{"compound": "Ag2Al", "space_group": "C2/c", "method": "vdW-DF2", "remark": "doubtful: it includes the strain energy of another functional's geometry", "energy of formation [eV/atom]": 0.08}
{"compound": "Ca5Mg", "space_group": "P-6m2", "method": "AM05", "density of states within about 0.2 eV of the Fermi level [states/eV per atom]": 1.144}